DFT results

Formula & System & Theory & Remark & Result \\
\hline
the gas-phase ligand exchange Pt(CH2CHCH2)2 + AlCl3 → Pt(CH2CHCH2)Cl + Al(CH2CHCH2)Cl2 & - & transition-state theory with Eckart tunneling on r2SCAN-D4//ωB97X-D3(BJ) & not checked against measurements; in ωB97M-V at 300 °C it's limited by the products' separation, so only an upper bound; overstated, as the saddle lies below the reactants & log₁₀ of the second-order rate constant (cm³ molecule⁻¹ s⁻¹) in the infinite-pressure limit at 100 °C -23.0; log₁₀ of the second-order rate constant (cm³ molecule⁻¹ s⁻¹) in the infinite-pressure limit at 200 °C -19.7; log₁₀ of the second-order rate constant (cm³ molecule⁻¹ s⁻¹) in the infinite-pressure limit at 300 °C -17.6; log₁₀ of the second-order rate constant (cm³ molecule⁻¹ s⁻¹) in the infinite-pressure limit at 400 °C -16.1 \\
gas-phase reaction Si(CH3)3(OCH3) + cyclo[NHSiH2NHSiH2] → Si(CH3)3(NHSiH2NHSiH2OCH3) & second reactant: a molecular model of a silazane ring of two Si; surface modeled: silicon nitride & transition-state theory with Eckart tunneling on PBE0-D3(BJ)//ωB97X-D3(BJ) & not checked against measurements; a structure keeps a stray imaginary mode & log₁₀ of the second-order rate constant (cm³ molecule⁻¹ s⁻¹) in the infinite-pressure limit at 100 °C -23.6; log₁₀ of the second-order rate constant (cm³ molecule⁻¹ s⁻¹) in the infinite-pressure limit at 200 °C -22.2; log₁₀ of the second-order rate constant (cm³ molecule⁻¹ s⁻¹) in the infinite-pressure limit at 300 °C -21.2; log₁₀ of the second-order rate constant (cm³ molecule⁻¹ s⁻¹) in the infinite-pressure limit at 400 °C -20.6 \\
insertion reaction SiF$_4$ + SiH$_2$ → SiH$_2$FSiF$_3$ in the gas phase & - & transition-state theory with Eckart tunneling on ωB97M-V//ωB97X-D3(BJ) & this method missed its lab check on rates; may be far slower at low pressure & log₁₀ of the second-order rate constant (cm³ molecule⁻¹ s⁻¹) in the infinite-pressure limit at 100 °C -15.0; log₁₀ of the second-order rate constant (cm³ molecule⁻¹ s⁻¹) in the infinite-pressure limit at 200 °C -14.5; log₁₀ of the second-order rate constant (cm³ molecule⁻¹ s⁻¹) in the infinite-pressure limit at 300 °C -14.2; log₁₀ of the second-order rate constant (cm³ molecule⁻¹ s⁻¹) in the infinite-pressure limit at 400 °C -13.9 \\
gas-phase ligand exchange Rh(cod)Cp + Al(CH3)3 → Rh(CH3)(cod) + Al(CH3)2Cp & cod: 1,5-cyclooctadiene & transition-state theory with Eckart tunneling on PW6B95-D3(BJ)//ωB97X-D3(BJ) & not checked against measurements & log₁₀ of the second-order rate constant (cm³ molecule⁻¹ s⁻¹) in the infinite-pressure limit at 100 °C -28.4; log₁₀ of the second-order rate constant (cm³ molecule⁻¹ s⁻¹) in the infinite-pressure limit at 200 °C -24.1; log₁₀ of the second-order rate constant (cm³ molecule⁻¹ s⁻¹) in the infinite-pressure limit at 300 °C -21.6; log₁₀ of the second-order rate constant (cm³ molecule⁻¹ s⁻¹) in the infinite-pressure limit at 400 °C -20.5 \\
the gas-phase abstraction Ru(cymene)(tmm) + H → Ru(cyclo[C(CH(CH3)2)CHCHC(CH2)CHCH])(tmm) + H2 & cymene: p-cymene, tmm: trimethylenemethane & transition-state theory with Eckart tunneling on r2SCAN-D4//ωB97X-D3(BJ) & not checked against measurements & log₁₀ of the second-order rate constant (cm³ molecule⁻¹ s⁻¹) in the infinite-pressure limit at 100 °C -10.4; log₁₀ of the second-order rate constant (cm³ molecule⁻¹ s⁻¹) in the infinite-pressure limit at 200 °C -10.5; log₁₀ of the second-order rate constant (cm³ molecule⁻¹ s⁻¹) in the infinite-pressure limit at 300 °C -10.5; log₁₀ of the second-order rate constant (cm³ molecule⁻¹ s⁻¹) in the infinite-pressure limit at 400 °C -10.5 \\
gas-phase reaction HF + SiCl(OSiH3)3 → HCl + SiF(OSiH3)3 & second reactant: a molecular model of a chloride; surface modeled: silica & transition-state theory with Eckart tunneling on PW6B95-D3(BJ)//ωB97X-D3(BJ) & not checked against measurements & log₁₀ of the second-order rate constant (cm³ molecule⁻¹ s⁻¹) in the infinite-pressure limit at 100 °C -29.8; log₁₀ of the second-order rate constant (cm³ molecule⁻¹ s⁻¹) in the infinite-pressure limit at 200 °C -26.5; log₁₀ of the second-order rate constant (cm³ molecule⁻¹ s⁻¹) in the infinite-pressure limit at 300 °C -24.3; log₁₀ of the second-order rate constant (cm³ molecule⁻¹ s⁻¹) in the infinite-pressure limit at 400 °C -22.7 \\
gas-phase reaction MoOF4 + cyclo[OSiH2OSiH2OSiH2OSiH2] → MoO(OSiH2OSiH2OSiH2OSiH2F)F3 & second reactant: a molecular model of a siloxane ring of four Si; surface modeled: silica & transition-state theory with Eckart tunneling on r2SCAN-D4//ωB97X-D3(BJ) (ωB97X-V for some structures) & not checked against measurements & log₁₀ of the second-order rate constant (cm³ molecule⁻¹ s⁻¹) in the infinite-pressure limit at 100 °C -18.9; log₁₀ of the second-order rate constant (cm³ molecule⁻¹ s⁻¹) in the infinite-pressure limit at 200 °C -18.1; log₁₀ of the second-order rate constant (cm³ molecule⁻¹ s⁻¹) in the infinite-pressure limit at 300 °C -17.5; log₁₀ of the second-order rate constant (cm³ molecule⁻¹ s⁻¹) in the infinite-pressure limit at 400 °C -17.1 \\
gas-phase reaction HfCp2Cl2 + Si(OH)(CH3)(OSiH3)2 → Hf(OSi(CH3)(OSiH3)2)CpCl2 + CpH & second reactant: a molecular model of a silanol beside a methyl; surface modeled: a low-k organosilicate & transition-state theory with Eckart tunneling on PW6B95-D3(BJ)//ωB97X-D3(BJ) & not checked against measurements & log₁₀ of the second-order rate constant (cm³ molecule⁻¹ s⁻¹) in the infinite-pressure limit at 100 °C -23.9; log₁₀ of the second-order rate constant (cm³ molecule⁻¹ s⁻¹) in the infinite-pressure limit at 200 °C -22.6; log₁₀ of the second-order rate constant (cm³ molecule⁻¹ s⁻¹) in the infinite-pressure limit at 300 °C -21.7; log₁₀ of the second-order rate constant (cm³ molecule⁻¹ s⁻¹) in the infinite-pressure limit at 400 °C -21.1 \\
gas-phase reaction HfCl4 + HOSiH2OSiH2OH → Hf(OSiH2OSiH2OH)Cl3 + HCl & second reactant: a molecular model of a pair of neighbouring silanols; surface modeled: silica & transition-state theory with Eckart tunneling on CCSD(T)//ωB97X-D3(BJ) & not checked against measurements; a proton relay through the neighboring OH wasn't searched, and can be far lower; another of the model's groups binds in the highest saddle, which may lie too low; overstated, as the saddle lies below the reactants; its basis overbinds saddles with such heavy atoms, so the barrier is probably too low & log₁₀ of the second-order rate constant (cm³ molecule⁻¹ s⁻¹) in the infinite-pressure limit at 100 °C -9.6; log₁₀ of the second-order rate constant (cm³ molecule⁻¹ s⁻¹) in the infinite-pressure limit at 200 °C -9.7; log₁₀ of the second-order rate constant (cm³ molecule⁻¹ s⁻¹) in the infinite-pressure limit at 300 °C -10.3; log₁₀ of the second-order rate constant (cm³ molecule⁻¹ s⁻¹) in the infinite-pressure limit at 400 °C -11.1 \\
the gas-phase oxidative addition Ru(C2H5)Cp(CO) + CH4 → RuH(C2H5)(CH3)Cp(CO) & - & transition-state theory with Eckart tunneling on PW6B95-D3(BJ)//ωB97X-D3(BJ) & the same calculation in ωB97M-V missed its lab check on rates; a lower saddle may exist; may be far slower at low pressure & log₁₀ of the second-order rate constant (cm³ molecule⁻¹ s⁻¹) in the infinite-pressure limit at 100 °C -25.0; log₁₀ of the second-order rate constant (cm³ molecule⁻¹ s⁻¹) in the infinite-pressure limit at 200 °C -22.5; log₁₀ of the second-order rate constant (cm³ molecule⁻¹ s⁻¹) in the infinite-pressure limit at 300 °C -20.8; log₁₀ of the second-order rate constant (cm³ molecule⁻¹ s⁻¹) in the infinite-pressure limit at 400 °C -19.6 \\
gas-phase reaction MoO2Br2 + Si(CH3)(OSiH3)3 → MoO(OSi(OSiH3)3)(CH3)Br2 & second reactant: a molecular model of a methyl; surface modeled: a low-k organosilicate & transition-state theory with Eckart tunneling on ωB97M-V//ωB97X-D3(BJ) (ωB97X-V for some structures) & not checked against measurements; another of the model's groups binds in the highest saddle, which may lie too low & log₁₀ of the second-order rate constant (cm³ molecule⁻¹ s⁻¹) in the infinite-pressure limit at 100 °C -36.1; log₁₀ of the second-order rate constant (cm³ molecule⁻¹ s⁻¹) in the infinite-pressure limit at 200 °C -32.1; log₁₀ of the second-order rate constant (cm³ molecule⁻¹ s⁻¹) in the infinite-pressure limit at 300 °C -29.5; log₁₀ of the second-order rate constant (cm³ molecule⁻¹ s⁻¹) in the infinite-pressure limit at 400 °C -27.6 \\
gas-phase reaction Hf(CH3)2Cp2 + HOSiH2OSiH2OH → Hf(OSiH2OSiH2OH)(CH3)Cp2 + CH4 & second reactant: a molecular model of a pair of neighbouring silanols; surface modeled: silica & transition-state theory with Eckart tunneling on PW6B95-D3(BJ)//ωB97X-D3(BJ) & not checked against measurements; a proton relay through the neighboring OH wasn't searched, and can be far lower & log₁₀ of the second-order rate constant (cm³ molecule⁻¹ s⁻¹) in the infinite-pressure limit at 100 °C -17.2; log₁₀ of the second-order rate constant (cm³ molecule⁻¹ s⁻¹) in the infinite-pressure limit at 200 °C -17.3; log₁₀ of the second-order rate constant (cm³ molecule⁻¹ s⁻¹) in the infinite-pressure limit at 300 °C -17.4; log₁₀ of the second-order rate constant (cm³ molecule⁻¹ s⁻¹) in the infinite-pressure limit at 400 °C -17.4 \\
gas-phase reaction Al(CH3)3 + cyclo[CH2SiH2CH2SiH2] → Al(CH2SiH2CH2SiH2CH3)(CH3)2 & second reactant: a molecular model of a carbosilane ring of two Si; surface modeled: a low-k organosilicate & transition-state theory with Eckart tunneling on ωB97M-V//ωB97X-D3(BJ) & not checked against measurements & log₁₀ of the second-order rate constant (cm³ molecule⁻¹ s⁻¹) in the infinite-pressure limit at 100 °C -28.5; log₁₀ of the second-order rate constant (cm³ molecule⁻¹ s⁻¹) in the infinite-pressure limit at 200 °C -25.7; log₁₀ of the second-order rate constant (cm³ molecule⁻¹ s⁻¹) in the infinite-pressure limit at 300 °C -23.8; log₁₀ of the second-order rate constant (cm³ molecule⁻¹ s⁻¹) in the infinite-pressure limit at 400 °C -22.5 \\
bimolecular gas-phase addition step H$_2$O + CrO$_2$Cl$_2$ → CrO(OH)$_2$Cl$_2$ & - & transition-state theory with Eckart tunneling on PBE0-D3(BJ)//ωB97X-D3(BJ) & not checked against measurements; may be far slower at low pressure & log₁₀ of the second-order rate constant (cm³ molecule⁻¹ s⁻¹) in the infinite-pressure limit at 100 °C -31.4; log₁₀ of the second-order rate constant (cm³ molecule⁻¹ s⁻¹) in the infinite-pressure limit at 200 °C -27.7; log₁₀ of the second-order rate constant (cm³ molecule⁻¹ s⁻¹) in the infinite-pressure limit at 300 °C -25.3; log₁₀ of the second-order rate constant (cm³ molecule⁻¹ s⁻¹) in the infinite-pressure limit at 400 °C -23.5 \\
vapor-phase ligand metathesis of SiH(CH$_3$)$_3$ with AlH$_3$ giving SiH$_2$(CH$_3$)$_2$ and AlH$_2$(CH$_3$) & - & transition-state theory with Eckart tunneling on PW6B95-D3(BJ)//ωB97X-D3(BJ) & not checked against measurements & log₁₀ of the second-order rate constant (cm³ molecule⁻¹ s⁻¹) in the infinite-pressure limit at 100 °C -23.7; log₁₀ of the second-order rate constant (cm³ molecule⁻¹ s⁻¹) in the infinite-pressure limit at 200 °C -21.6; log₁₀ of the second-order rate constant (cm³ molecule⁻¹ s⁻¹) in the infinite-pressure limit at 300 °C -20.2; log₁₀ of the second-order rate constant (cm³ molecule⁻¹ s⁻¹) in the infinite-pressure limit at 400 °C -19.2 \\
the gas-phase ligand exchange TiF4 + Zn(C2H5)2 → Ti(C2H5)F3 + Zn(C2H5)F & - & transition-state theory with Eckart tunneling on r2SCAN-D4//ωB97X-D3(BJ) & not checked against measurements & log₁₀ of the second-order rate constant (cm³ molecule⁻¹ s⁻¹) in the infinite-pressure limit at 100 °C -18.1; log₁₀ of the second-order rate constant (cm³ molecule⁻¹ s⁻¹) in the infinite-pressure limit at 200 °C -16.5; log₁₀ of the second-order rate constant (cm³ molecule⁻¹ s⁻¹) in the infinite-pressure limit at 300 °C -16.1; log₁₀ of the second-order rate constant (cm³ molecule⁻¹ s⁻¹) in the infinite-pressure limit at 400 °C -15.9 \\
the gas-phase abstraction RuCl4 + H → RuCl3 + HCl & - & transition-state theory with Eckart tunneling on PBE0-D3(BJ)//ωB97X-D3(BJ) & not checked against measurements; in ωB97M-V at 300 °C it's limited by collisions, so only an upper bound; a ground state's spin is unsure; needs a change of spin, so may be far slower; a far lower saddle may exist; overstated, as the saddle lies below the reactants & log10 of the second-order rate constant (cm^3 molecule^-1 s^-1) for the S = 3/2 pathway at 100 °C in the infinite-pressure limit -8.7; log10 of the second-order rate constant (cm^3 molecule^-1 s^-1) for the S = 3/2 pathway at 200 °C in the infinite-pressure limit -8.6; log10 of the second-order rate constant (cm^3 molecule^-1 s^-1) for the S = 3/2 pathway at 300 °C in the infinite-pressure limit -8.6; log10 of the second-order rate constant (cm^3 molecule^-1 s^-1) for the S = 3/2 pathway at 400 °C in the infinite-pressure limit -8.5 \\
the gas-phase ligand exchange MoF6 + AlCl3 → MoClF5 + AlCl2F & - & transition-state theory with Eckart tunneling on r2SCAN-D4//ωB97X-D3(BJ) (ωB97X-V for some structures) & not checked against measurements; overstated, as the saddle lies below the reactants & log₁₀ of the second-order rate constant (cm³ molecule⁻¹ s⁻¹) in the infinite-pressure limit at 100 °C -13.9; log₁₀ of the second-order rate constant (cm³ molecule⁻¹ s⁻¹) in the infinite-pressure limit at 200 °C -14.0; log₁₀ of the second-order rate constant (cm³ molecule⁻¹ s⁻¹) in the infinite-pressure limit at 300 °C -14.0; log₁₀ of the second-order rate constant (cm³ molecule⁻¹ s⁻¹) in the infinite-pressure limit at 400 °C -14.0 \\
gas-phase reaction Si(CH3)3(N(CH3)2) + HOSiH2OSiH2OH → Si(CH3)3(OSiH2OSiH2OH) + HN(CH3)2 & second reactant: a molecular model of a pair of neighbouring silanols; surface modeled: silica & transition-state theory with Eckart tunneling on r2SCAN-D4//ωB97X-D3(BJ) & not checked against measurements; a proton relay through the neighboring OH wasn't searched, and can be far lower; part of the path wasn't followed, so the barrier may be higher & log₁₀ of the second-order rate constant (cm³ molecule⁻¹ s⁻¹) in the infinite-pressure limit at 100 °C -20.6; log₁₀ of the second-order rate constant (cm³ molecule⁻¹ s⁻¹) in the infinite-pressure limit at 200 °C -20.0; log₁₀ of the second-order rate constant (cm³ molecule⁻¹ s⁻¹) in the infinite-pressure limit at 300 °C -19.6; log₁₀ of the second-order rate constant (cm³ molecule⁻¹ s⁻¹) in the infinite-pressure limit at 400 °C -19.3 \\
the gas-phase reaction Ru(C6H6) + C6H5OH → RuH(OC6H5)(C6H6) & second reactant: a molecular model of a phenolic hydroxyl; surface modeled: an oxidised carbon mask, or a resist & transition-state theory with Eckart tunneling on PW6B95-D3(BJ)//ωB97X-D3(BJ) (ωB97X-V for some structures) & not checked against measurements; another of the model's groups binds in the highest saddle, which may lie too low; needs a change of spin, so may be far slower; overstated, as the saddle lies below the reactants & common logarithm of the limiting high-pressure second-order rate constant in cm³/(molecule·s) at 100 °C via the singlet pathway -9.8; common logarithm of the limiting high-pressure second-order rate constant in cm³/(molecule·s) at 200 °C via the singlet pathway -10.9; common logarithm of the limiting high-pressure second-order rate constant in cm³/(molecule·s) at 300 °C via the singlet pathway -11.7; common logarithm of the limiting high-pressure second-order rate constant in cm³/(molecule·s) at 400 °C via the singlet pathway -12.3 \\
gas-phase formation of Hf(SiH$_3$)Cl$_3$ and SiH$_3$Cl from HfCl$_4$ and Si$_2$H$_6$ by silylation & - & transition-state theory with Eckart tunneling on ωB97M-V//ωB97X-D3(BJ) & not checked against measurements & log₁₀ of the second-order rate constant (cm³ molecule⁻¹ s⁻¹) in the infinite-pressure limit at 100 °C -36.2; log₁₀ of the second-order rate constant (cm³ molecule⁻¹ s⁻¹) in the infinite-pressure limit at 200 °C -31.5; log₁₀ of the second-order rate constant (cm³ molecule⁻¹ s⁻¹) in the infinite-pressure limit at 300 °C -28.5; log₁₀ of the second-order rate constant (cm³ molecule⁻¹ s⁻¹) in the infinite-pressure limit at 400 °C -26.3 \\
gas-phase formation of Ta(SiHCl$_2$)Cl$_4$ and HCl from TaCl$_5$ and SiH$_2$Cl$_2$ by silylation & - & transition-state theory with Eckart tunneling on CCSD(T)//ωB97X-D3(BJ) & not checked against measurements; its basis overbinds saddles with such heavy atoms, so the barrier is probably too low & log₁₀ of the second-order rate constant (cm³ molecule⁻¹ s⁻¹) in the infinite-pressure limit at 100 °C -36.1; log₁₀ of the second-order rate constant (cm³ molecule⁻¹ s⁻¹) in the infinite-pressure limit at 200 °C -31.5; log₁₀ of the second-order rate constant (cm³ molecule⁻¹ s⁻¹) in the infinite-pressure limit at 300 °C -28.5; log₁₀ of the second-order rate constant (cm³ molecule⁻¹ s⁻¹) in the infinite-pressure limit at 400 °C -26.4 \\
gas-phase reaction C6H5NH2 + cyclo[NHSiH2NHSiH2] → C6H5NHSiH2NHSiH2NH2 & second reactant: a molecular model of a silazane ring of two Si; surface modeled: silicon nitride & transition-state theory with Eckart tunneling on r2SCAN-D4//ωB97X-D3(BJ) & not checked against measurements; a structure keeps a stray imaginary mode & log₁₀ of the second-order rate constant (cm³ molecule⁻¹ s⁻¹) in the infinite-pressure limit at 100 °C -23.1; log₁₀ of the second-order rate constant (cm³ molecule⁻¹ s⁻¹) in the infinite-pressure limit at 200 °C -21.6; log₁₀ of the second-order rate constant (cm³ molecule⁻¹ s⁻¹) in the infinite-pressure limit at 300 °C -20.5; log₁₀ of the second-order rate constant (cm³ molecule⁻¹ s⁻¹) in the infinite-pressure limit at 400 °C -19.8 \\
gas-phase reaction HfCp2Cl2 + cyclo[NHSiH2NHSiH2] → Hf(cyclo[NSiH2NHSiH2])CpCl2 + CpH & second reactant: a molecular model of a silazane ring of two Si; surface modeled: silicon nitride & transition-state theory with Eckart tunneling on PBE0-D3(BJ)//ωB97X-D3(BJ) & not checked against measurements; a structure keeps a stray imaginary mode & log₁₀ of the second-order rate constant (cm³ molecule⁻¹ s⁻¹) in the infinite-pressure limit at 100 °C -30.2; log₁₀ of the second-order rate constant (cm³ molecule⁻¹ s⁻¹) in the infinite-pressure limit at 200 °C -27.2; log₁₀ of the second-order rate constant (cm³ molecule⁻¹ s⁻¹) in the infinite-pressure limit at 300 °C -25.2; log₁₀ of the second-order rate constant (cm³ molecule⁻¹ s⁻¹) in the infinite-pressure limit at 400 °C -23.7 \\